r2SCAN+rVV10 predicts that magnesium wolframate (MgWO$_{4}$) [C2/m] has a D$_{calc}$ of 6.02 g/cm3, a formation energy ΔE$_{cp}$ relative to the most competing phases of 43 meV/atom and an E$_{coh}$ per atom of 6.25 eV per atom. Measurements on MgWO4 (P2/c) find a density of 6.89 g/cm³.
PBE gives SrCuSF [Cmme] a D$_{calc}$ of 4.49 g/cm3, a formation energy ΔE$_{cp}$ relative to the most competing phases of 9 meV/atom and an E$_{coh}$ per atom of 4.40 eV per atom.
r2SCAN+rVV10 gives TlSe-type thallium indium sulfide a D$_{calc}$ of 6.28 g/cm3 and a formation energy ΔE$_{cp}$ relative to the most competing phases of 30 meV/atom.
r²SCAN gives LaCdSbO [P4/nmm] a D$_{calc}$ of 6.98 g/cm3, a formation energy ΔE$_{cp}$ relative to the most competing phases of -44 meV/atom and an E$_{coh}$ per atom of 4.52 eV per atom.